First-principles data

Calculations on In3S4 (C2/m, monoclinic) with r²SCAN yield a mean In-site bond distance (CN = 6) of 2.691 Å.
Calculations on SrPbSn2O6 (I-42m) (-1.5% biaxial strain in the (100) plane) with r2SCANh yield a theoretical Eg (direct) of 3.745 eV and a median of the energy distribution of optical transitions of 9.130 eV.
With PBEsol, we obtain for Hf6CoS2 (P-62m) a volume per atom of 17.2 Å³/atom.
Calculations on InPtSi (P4/nmm, tetragonal) (+1.5% uniaxial deformation along [110]) with rSCAN yield a DOS within ~0.2 eV of EF of 0.303 states/eV per atom.
Calculations on CaSiSeO6 (P312) with SevenNet-l3i5 (machine-learned potential) (remark: without LO-TO splitting) yield a highest-frequency Γ mode without LO–TO splitting of 725 cm^-1.
With HSE06+D3, we obtain for C7H6N4Se (P-1, triclinic) a volume per atom of 11.4 Å³/atom.
Calculations on RhLiRb2F6 (Fm-3m, cubic) with M08-SO yield a theoretical band gap of 8.63 eV.
With r²SCAN, we obtain for MnBa2SeO6 (P4/mmm, tetragonal) (remark: not the ground state) a mass per unit volume of 6.562 g/cm^3, a ⟨dNN⟩ of 2.149 Å, a lattice parameter a of 4.011 Å, a lattice constant c of 7.934 Å and a mean Se-site bond distance (CN = 6) of 2.000 Å.